{"compound": "4H-SiC", "space_group": "P63mc", "system": "Be on Si's site next to P on C's site, 4H polytype, charge -1, on the Si site with 4 C at 1.89 to 1.90 Å and the C site with 4 Si at 1.89 Å, atom: P with 1 Be at 2.05 Å and 3 Si at 2.14 Å, part of the defect", "method": "PBEsol ΔSCF on r2SCAN geometries", "remark": "such values missed their lab check, which had only other elements", "core-level P 2p binding-energy shift (relative to P on Si's site at charge +1) [eV]": -4.22}
{"compound": "zinc-blende GaP", "space_group": "F-43m", "system": "W on Ga's site, charge -1, atom: P with 1 W at 2.33 Å and 3 Ga at 2.36 Å, 2.3 Å from the defect", "method": "PBEsol ΔSCF on r2SCAN geometries", "remark": "such values missed their lab check, which had only other elements; one k-point can split like atoms by about 0.3 eV", "core-level P 2p binding-energy shift (relative to the perfect crystal) [eV]": -0.46}
{"compound": "zinc blende indium phosphide", "space_group": "F-43m", "system": "complex of a P antisite on the In site and a vacancy on the In sublattice, charge -1, atom: P with 4 P at 2.18 to 2.26 Å, part of the defect", "method": "PBEsol ΔSCF on r2SCAN geometries", "remark": "such values missed their lab check, which had only other elements; one k-point can split like atoms by about 0.3 eV", "core-level P 2p binding-energy shift (relative to the perfect crystal) [eV]": 2.57}